First-principles data

- gaseous Ni(dmae)2, dmae: 2-dimethylaminoethoxo: ωB97M-V//PBE0-D3(BJ) (remark: a ground state's spin is unsure) energy of the triplet relative to the singlet 15.0 kJ/mol
- MeOH adsorbed on Si(100)-(2×1), with one Cl on each dimer atom, coverage 0.85 per nm², intact: RPA+rSE@PBEsol//r2SCAN+rVV10 (remark: not checked against measurements) Ead (negative values indicate attraction to the surface) -0.23 eV